crystal & case & functional & remark & result \\
\hline
(101) surface of α-cristobalite SiO$_{2}$ with 4.9 NH$_{2}$ groups per nm² & band of the C-C stretch of CH3 bonded to C (mixed with the N-C stretch of CH2 bonded to C and N; the lower in wavenumber of 2 such; 2 modes per cell) at the reacting site after the step N-H* + Hf(NEtMe)4 → N-Hf(NEtMe)3* + HNEtMe, supercell cross-section 1.6 nm² & r²SCAN+rVV10 & one of several forms of this termination; the product may have lower forms & average length of the stretching bonds 1.530 Å; Cartesian spring constant between the bonded atoms along the internuclear axis 16.7 eV/Å²; contribution of the assigned motion to the band 32 % \\
clean Ru(0001) surface & band of the symmetric Ru-N stretch of N bonded to two C and two Ru (mixed with the motion of the slab's own bonds; one mode per cell) at the reacting site before the step SiMe3* → SiMe2* + Me* (earlier: SiMe3(NMe2) dissociates at its bond to NMe2), supercell cross-section 1.0 nm² & r²SCAN+rVV10 & - & average length of the stretching bonds 2.152 Å; Cartesian spring constant between the bonded atoms along the internuclear axis 4.8 eV/Å²; contribution of the assigned motion to the band 44 % \\
bare Ir(111) & band of the antisymmetric C-H stretch of CH3 bonded to N (2 modes per cell) at the reacting site before the step NMe2* + H* → HNMe2 (earlier: HNMe2 dissociates at a bond to H), 1.0 nm² cell & rev-vdW-DF2 & - & average length of the stretching bonds 1.105 Å \\
hydroxylated ($\bar{1}$11) surface of monoclinic HfO$_{2}$ with 2.3 terminal OH/nm² and 2.3 bridging OH/nm² & band of the Hf-O stretch of OH bonded to Hf (one mode per cell) at the reacting site before the step O-H* + Si(nPr)Cl3 → O-Si(nPr)Cl2* + HCl, supercell cross-section 1.3 nm² & rev-vdW-DF2 & - & average length of the stretching bonds 2.050 Å \\
H/Si$_{0.5}$Ge$_{0.5}$(100)-(2×1) with two H per dimer (one on each atom) & band of the antisymmetric C-H stretch of CH3 bonded to N (mixed with the antisymmetric C-H stretch of CH3 bonded to C; the higher in wavenumber of 2 such; one mode per cell) at the reacting site after the step Si-H* + Hf(NEtMe)4 → Si-Hf(NEtMe)3* + HNEtMe, supercell cross-section 1.2 nm² & r²SCAN+rVV10 & one random arrangement of the alloy; the product may have lower forms & average length of the stretching bonds 1.093 Å; Cartesian spring constant between the bonded atoms along the internuclear axis 29.8 eV/Å²; contribution of the assigned motion to the band 79 % \\
amorphous InGaZnO$_{4}$ slab bearing 6.9 OH per square nanometer of surface & band of the O-H stretch of OH bonded to Ga (one mode per cell) at the reacting site before the step O-H* + O-SiH3* → (O)2SiH2* + H2 (earlier: SiH3(NiPr2) binds at O-H and loses NiPr2 as HNiPr2), supercell cross-section 1.2 nm² & r²SCAN+rVV10 & one small patch, and a learned potential made the glass & average length of the stretching bonds 0.962 Å; Cartesian spring constant between the bonded atoms along the internuclear axis 50.0 eV/Å² \\
bare Mo(110) & band of the W-F stretch of F bonded to W (one mode per cell) at the reacting site after the step WF6 → WF5* + F*, 1.1 nm² cell & DFT-PBEsol & the product may have lower forms & average length of the stretching bonds 1.912 Å \\
β-Si3N4(0001) with 6.0 NH2 and 6.0 NH per nm² & band of the symmetric Si-O stretch of O bonded to C and Si (mixed with the motion of the slab's own bonds; the lower in wavenumber of 2 such; one mode per cell) at the reacting site after the step N-H* + Si(nPr)(OMe)3 → N-Si(nPr)(OMe)2* + MeOH, 1.5 nm² cell & rev-vdW-DF2 & the product may have lower forms & average length of the stretching bonds 1.668 Å \\
clean Cu(100) surface & band of the symmetric C-H stretch of CH3 bonded to Si (3 modes per cell) at the reacting site after the step SiMe3(NMe2) → SiMe3* + NMe2*, supercell cross-section 1.0 nm² & rev-vdW-DF2 & the product may have lower forms & average length of the stretching bonds 1.106 Å \\
otherwise clean Si(001)-2×1 & band of the C-H stretch of CH bonded to three Si (one mode per cell) at the reacting site before the step Cl* + H* → HCl(g) (at the two atoms of one dimer (Si-Cl and C-H)), 2.4 nm² cell & r²SCAN+rVV10 & - & average length of the stretching bonds 1.101 Å; Cartesian spring constant between the bonded atoms along the internuclear axis 29.4 eV/Å² \\
(0001)-oriented α-Al$_{2}$O$_{3}$ with a hydroxylated surface (15.3 bridging OH sites/nm²) & band of the O-H stretch of weakly hydrogen-bonded OH bonded to two Al (2 modes per cell) at the reacting site before the step O-H* + (O)2MoF4* → (O)3MoF3* + HF (earlier: MoF6 binds at O-H and loses F as HF, then the grafted group loses F as HF to another O-H), supercell cross-section 1.4 nm² & DFT-PBEsol & - & average length of the stretching bonds 0.973 Å \\
4H-SiC(0001) with 1 ML of OH atop the surface Si atoms & band of the Si-O stretch of O bonded to Hf and Si (mixed with the Si-O stretch of OH bonded to Si; one mode per cell) at the reacting site after the step O-H* + HfCl4 → O-HfCl3* + HCl, supercell cross-section 1.0 nm² & r²SCAN+rVV10 & an idealized termination; the product may have lower forms & average length of the stretching bonds 1.624 Å; Cartesian spring constant between the bonded atoms along the internuclear axis 24.9 eV/Å²; contribution of the assigned motion to the band 52 % \\
hydroxylated hexagonal La2O3(0001), with 10.0 OH per nm² & band of the symmetric La-O stretch of OH bonded to Hf and two La (mixed with the skeletal bend at Hf bonded to three Cl and three O; one mode per cell) at the reacting site after the step O-H* + HfCl4 → O-HfCl3* + HCl, 1.2 nm² cell & DFT-PBEsol & one of several forms of this termination; the product may have lower forms & average length of the stretching bonds 2.507 Å \\
Ge(100)-(2×1) with 0.5 ML SH and 0.5 ML H (one of each on every dimer, SH all on one side of the row) & band of the Ge-H stretch of GeH bonded to three Ge (one mode per cell) at the reacting site before the step S-H* + MoO2Cl2 → S-MoO2Cl* + HCl, supercell cross-section 1.3 nm² & DFT-PBEsol & - & average length of the stretching bonds 1.549 Å \\
bare Co(0001) & band of the Mo-F stretch of F bonded to Mo (one mode per cell) at the reacting site after the step MoF6 → MoF5* + F*, 0.8 nm² cell & r²SCAN+rVV10 & the product may have lower forms & average length of the stretching bonds 1.846 Å; Cartesian spring constant between the bonded atoms along the internuclear axis 24.8 eV/Å² \\